DFT results

[ωB97M-V//PBE0-D3(BJ)] gas-phase reaction Sn(acac)2 + H2O → Sn(OH)(acac) + Hacac, acac: acetylacetonato (remark: not checked against measurements): reaction enthalpy at 298 K = 42.7 kJ/mol, Gibbs energy of reaction at 298 K and 1 bar = 27 kJ/mol, Gibbs energy of reaction at 500 K and 1 bar = 16 kJ/mol, Gibbs energy of reaction at 700 K and 1 bar = 4 kJ/mol
[ωB97M-V//ωB97X-D3(BJ)] the gas-phase silylation Rh(cod)Cp + SiH4 → Rh(SiH3)(cod) + CpH, cod: 1,5-cyclooctadiene (remark: not checked against measurements): reaction enthalpy at 298 K = 174.6 kJ/mol, Gibbs energy of reaction at 100 °C and 1 bar = 155.7 kJ/mol, Gibbs energy of reaction at 200 °C and 1 bar = 150.4 kJ/mol, Gibbs energy of reaction at 300 °C and 1 bar = 145.1 kJ/mol, Gibbs energy of reaction at 400 °C and 1 bar = 139.8 kJ/mol
[CCSD(T)//PBE0-D3(BJ)] gas-phase reaction Te(NEt2)2 + H2O → Te(NEt2)(OH) + HNEt2 (remark: not checked against measurements): reaction enthalpy at 298 K = 8.0 kJ/mol
[ωB97M-V//PBE0-D3(BJ)] gas-phase reaction Mo(OMe)4 → MoH(OMe)3 + HCHO (remark: not checked against measurements; a ground state's spin is unsure): reaction enthalpy at 298 K = 139.5 kJ/mol, Gibbs energy of reaction at 298 K and 1 bar = 81 kJ/mol, Gibbs energy of reaction at 500 K and 1 bar = 40 kJ/mol, Gibbs energy of reaction at 700 K and 1 bar = -2 kJ/mol
[CCSD(T)//PBE0-D3(BJ)] the gas-phase reaction Te(OtBu)2 → Te(OH)(OtBu) + Me2C=CH2 (remark: not checked against measurements): reaction enthalpy at 298 K = 70.9 kJ/mol
[ωB97M(2)//PBE0-D3(BJ)] the gas-phase reaction NiCp(NO) → NiCp + NO (remark: not checked against measurements): reaction enthalpy at 298 K = 341.9 kJ/mol
[ωB97M(2)//PBE0-D3(BJ)] gas-phase reaction EtCpH → EtCp + H, EtCpH: 1-ethylcyclopentadiene (remark: not checked against measurements): reaction enthalpy at 298 K = 339.7 kJ/mol
[CCSD(T)//PBE0-D3(BJ)] gas-phase reaction Ba(NEt2)2 → BaH(NEt2) + EtN=CHMe (remark: not checked against measurements): reaction enthalpy at 298 K = 156.9 kJ/mol
[rev-vdW-DF2//PBE0-D3(BJ)] gas-phase reaction cyclo[C(CH2CH3)(SiCl3)CHCHCHCH] → cyclo[C(CHCH3)CHCHCHCH] + SiHCl3 (remark: not checked against measurements): reaction enthalpy at 298 K = 102.3 kJ/mol
[r²SCAN-D4//ωB97X-D3(BJ)] gas-phase addition reaction of OsO4 with SiH4 giving OsO3(SiH3)(OH) (remark: not checked against measurements; a species has a lower, rearranged form): reaction enthalpy at 298 K = 32.9 kJ/mol
[ωB97M-V//PBE0-D3(BJ)] gas-phase reaction V(OiPr)4 + H2O → V(OH)(OiPr)3 + iPrOH (remark: not checked against measurements): reaction enthalpy at 298 K = 15.8 kJ/mol, Gibbs energy of reaction at 298 K and 1 bar = 4 kJ/mol, Gibbs energy of reaction at 500 K and 1 bar = -6 kJ/mol, Gibbs energy of reaction at 700 K and 1 bar = -16 kJ/mol
[ωB97M-V//PBE0-D3(BJ) in PySCF] the gas-phase reaction ZrBr3 → ZrBr2 + Br (remark: not checked against measurements; a ground state's spin is unsure): reaction enthalpy at 298 K = 434.4 kJ/mol
[rev-vdW-DF2//PBE0-D3(BJ)] the gas-phase reaction CH3CCH → CH2CCH + H: reaction enthalpy at 298 K = 367.6 kJ/mol
[PBE0-D3(BJ)] gas-phase reaction BiH3 → BiH + H2 (remark: not checked against measurements; spin-orbit coupling is treated only roughly): reaction enthalpy at 298 K = 23.9 kJ/mol, reaction entropy at 298 K and 1 bar = 104 J/(mol K)
[PBE0-D3(BJ)//ωB97X-D3(BJ)] gas-phase ligand exchange MoH2Cp2 + Zn(C2H5)2 → MoH(C2H5)Cp2 + ZnH(C2H5) (remark: not checked against measurements): reaction enthalpy at 298 K = 51.4 kJ/mol
[r²SCAN-D4//ωB97X-D3(BJ)] the gas-phase oxidative addition Co(CO)3 + HCl → CoHCl(CO)3 (remark: the same calculation in ωB97M-V missed its lab check on transition metals' reaction enthalpies; the path may end in a higher isomer of the product): reaction enthalpy at 298 K = -61.3 kJ/mol
[PW6B95-D3(BJ)//ωB97X-D3(BJ)] the gas-phase ligand exchange Rh(CH2CHCH2)3 + AlCl3 → Rh(CH2CHCH2)2Cl + Al(CH2CHCH2)Cl2 (remark: not checked against measurements): reaction enthalpy at 298 K = 87.4 kJ/mol
[ωB97M(2)//PBE0-D3(BJ)] gas-phase reaction CH3CH(CH3)CH3 → CH3C(CH2)CH3 + H2 (remark: not checked against measurements): reaction enthalpy at 298 K = 123.6 kJ/mol
[ωB97M-V//ωB97X-D3(BJ)] gas-phase formation of Ir(HCOO)F5 and HF from IrF6 and HCOOH by protonolysis (remark: this method missed its lab check on transition metals' reaction enthalpies; strong spin-orbit coupling is left out): reaction enthalpy at 298 K = 30.7 kJ/mol, Gibbs energy of reaction at 100 °C and 1 bar = 31.9 kJ/mol, Gibbs energy of reaction at 200 °C and 1 bar = 32.1 kJ/mol, Gibbs energy of reaction at 300 °C and 1 bar = 32.2 kJ/mol, Gibbs energy of reaction at 400 °C and 1 bar = 32.1 kJ/mol
[r²SCAN+rVV10//PBE0-D3(BJ)] gas-phase reaction Al(C2H5)2(EtCp) → Al(C2H5)2 + EtCp (remark: not checked against measurements): reaction enthalpy at 298 K = 315.6 kJ/mol
[ωB97M(2)//PBE0-D3(BJ)] gas-phase reaction Hf(nBu)Cl3 → HfHCl3 + C4H8, C4H8: 1-butene (remark: not checked against measurements): reaction enthalpy at 298 K = 134.6 kJ/mol
[PW6B95-D3(BJ)//ωB97X-D3(BJ)] vapor-phase conversion of MoCl5 and SiH3 into MoCl4 and SiH3Cl by an abstraction mechanism (remark: the same calculation in ωB97M-V missed its lab check on transition metals' reaction enthalpies): reaction enthalpy at 298 K = -274.6 kJ/mol
[ωB97M(2)//PBE0-D3(BJ)] the gas-phase reaction AlH2(MeCp) → AlH(MeCp) + H (remark: not checked against measurements): reaction enthalpy at 298 K = 337.7 kJ/mol
[CCSD(T)//ωB97X-D3(BJ)] metathesis reaction IrF6 + Al(CH3)3 → Ir(CH3)F5 + Al(CH3)2F in the gas phase (remark: not checked against measurements; strong spin-orbit coupling is left out): reaction enthalpy at 298 K = -219.2 kJ/mol